crystal  symmetry  method  unsigned on-site spin magnetic moment (Cr, w/ SOC) [Bohr magnetons]  total spin moment M_spin with spin–orbit coupling (SOC) [μB per formula unit]
Pt2CrS6  C2/m  r²SCAN+rVV10  2.61  2.50